First-principles data

compound, symmetry, functional, elastic constant (C11) [GPa], elastic constant (C12) [GPa], elastic constant (C13) [GPa], elastic constant (C22) [GPa], elastic constant (C23) [GPa], elastic constant (C33) [GPa]
LiB6C, Amm2, r2SCAN, 597, 15.6, 73.5, 388, 60.7, 588